Calculated properties

## Zr2NbGa2 (space group P4/mbm)
r²SCAN results
theoretical band gap: 0.00 eV

## CuMg2Ta2O8 (space group #15)
r²SCAN results
nearest neighbours (Ta–O): 1.84 Å
nearest neighbours (Cu–O): 1.91 Å
nearest neighbours (Mg–O): 1.98 Å

## ScZr2Pd3 (space group #123)
r²SCAN results
permittivity at 633 nm (ε1): -9.3
permittivity at 633 nm (ε2): 7.7

## double perovskite Sr2MgReO6
HSE06 results
theoretical band gap: 0.84 eV

## LiRhIn2 (space group #225)
r²SCAN results
wavelength (dip in reflectance): 520 nm
reflectance (dip in reflectance): 40 %

## Ca2CuFeO3Se (space group #129)
r²SCAN results
distance to the next valence band of its spin: 0.00 eV

## La3Ge3Si (space group #44)
r²SCAN results
bulk modulus: 73 GPa

## Ag3ReBr2F6 (space group #12)
r²SCAN results
mean Bader basin volume (Ag): 21.9 Å³
mean Bader basin volume (Re): 10.3 Å³
mean Bader basin volume (Br): 31.7 Å³
mean Bader basin volume (F): 14.3 Å³